DFT results

a collision-limit estimate on CCSD(T)//PBE0-D3(BJ) gives the gas-phase reaction Si(nBu)Cl3 → SiCl3 + nBu (remark: not checked against measurements) a log10 of the upper-bound first-order rate constant (s⁻¹) in the high-pressure limit at 200 °C of -22.0, a log10 of the upper-bound first-order rate constant (s⁻¹) in the high-pressure limit at 300 °C of -14.6 and a log10 of the upper-bound first-order rate constant (s⁻¹) in the high-pressure limit at 400 °C of -9.4.